When an AcOH(110) slab in F4̄3m (4.1 Å thin film) is calculated with TM, the specific surface energy is 0.8 J/m2.